First-principles data

compound  system  functional  remark  quadrupole coupling C_Q of ¹⁷O [MHz]
amorphous InGaZnO4 of low density (4.75 g/cm³)  O atom (bonded to 1 In, 1 Ga and 1 Zn; 2.50 Å from the defect) at an O vacancy (charge 0; the missing O was bonded to 2 In and 1 Ga; nearest metals Ga at 1.9 Å, In at 1.9 Å, In at 2.4 Å, Zn at 3.3 Å and Zn at 3.4 Å)  LAK on r2SCAN geometries  such values missed their lab check; a learned potential made the glass; the structure isn't a minimum in HSE06  4.56